Calculated properties

In5P4Sb (I-4) by PET-OMat-S (machine-learned potential) -> ΔH_f -0.2 eV/atom
MgNiP (I4/mmm) by r²SCAN+rVV10 -> ΔH_f -0.6 eV/atom
NbSi4GeC4 (Cm) by optB88-vdW (remark: doubtful: it includes the strain energy of another functional's geometry) -> ΔH_f 0.1 eV/atom
SnPtTe4 (Imma) by DFT-LDA -> ΔH_f -0.2 eV/atom